{"compound": "Hg3PaTe2Cl6", "space_group": "P2_1/c", "method": "r2SCAN+rVV10", "energy above hull [meV/atom]": 0.0, "cohesive energy [eV/atom]": 3.13, "density [g/cm³]": 5.87, "formation energy with spin-orbit coupling [eV/atom]": -1.297}
{"compound": "Sr2CaPdPt6B2", "space_group": "R-3m", "method": "r²SCAN", "mean Bader basin volume (Sr) [Å³]": 17.4, "mean Bader basin volume (Ca) [Å³]": 12.3, "mean Bader basin volume (Pd) [Å³]": 20.8, "mean Bader basin volume (Pt) [Å³]": 20.9, "mean Bader basin volume (B) [Å³]": 6.3}
{"compound": "CaPdGa2", "space_group": "Cmcm", "method": "r²SCAN", "field gradient Vzz (Ca) [×10²¹ V/m²]": 2.36, "field gradient's asymmetry (Ca)": 0.68, "quadrupole coupling size (Ca) [MHz]": 2.33, "highest NQR line (Ca) [MHz]": 0.474, "field gradient Vzz (Pd) [×10²¹ V/m²]": 6.26, "field gradient's asymmetry (Pd)": 0.77}
{"compound": "Mn2CoIr9", "space_group": "P4/mmm", "method": "r²SCAN", "states at the Fermi level per eV per atom of its element (Mn 3d)": 0.53, "states at the Fermi level per eV per atom of its element (Co 3d)": 0.71, "states at the Fermi level per eV per atom of its element (Ir 5d)": 0.83}
{"compound": "SrMg2Cd4", "space_group": "I4/mmm", "method": "r²SCAN", "mean Bader basin volume (Sr) [Å³]": 20.3, "mean Bader basin volume (Mg) [Å³]": 8.3, "mean Bader basin volume (Cd) [Å³]": 32.6}
{"compound": "Y7Ni5In6Ge3", "space_group": "P-6", "method": "r²SCAN", "resistivity times mean free path along worst axis [×10⁻¹⁶ Ω m²]": 117}
{"compound": "Fr2Pb3I8", "space_group": "C2/m", "method": "r2SCAN+rVV10", "field gradient Vzz (Fr) [×10²¹ V/m²]": -13.5, "field gradient's asymmetry (Fr)": 0.18}
{"compound": "KBi(SO4)2", "space_group": "R32", "method": "r²SCAN", "nearest neighbours (S–O) [Å]": 1.45, "nearest neighbours (Bi–O) [Å]": 2.37, "nearest neighbours (K–O) [Å]": 2.94}
{"compound": "Cu3Sn", "space_group": "I4/mmm", "method": "r²SCAN", "electrons per atom (filled shells, Cu 3d)": 9.8, "band centre from the Fermi level (filled shells, Cu 3d) [eV]": -3.51, "electrons per atom (filled shells, Sn 5s)": 1.5, "band centre from the Fermi level (filled shells, Sn 5s) [eV]": -8.42, "electrons per atom (filled shells, Sn 5p)": 3.4, "band centre from the Fermi level (filled shells, Sn 5p) [eV]": -4.21}
{"compound": "ordered Mg0.25Hg0.75Te", "space_group": "I-42m", "method": "r2SCAN+rVV10", "hole mass (in the ab plane) [m_e]": 0.58, "hole mass (along c) [m_e]": 0.58}
{"compound": "1:2 ordered perovskite barium zinc tantalate", "method": "r²SCAN", "electrons per atom (filled shells, O 2p)": 5.1, "band centre from the valence band top (filled shells, O 2p) [eV]": -1.85}
{"compound": "Li8NpTe6", "space_group": "R-3", "method": "r2SCAN+rVV10", "sizes of spin moments (with spin-orbit coupling, Np) [μB]": 3.10}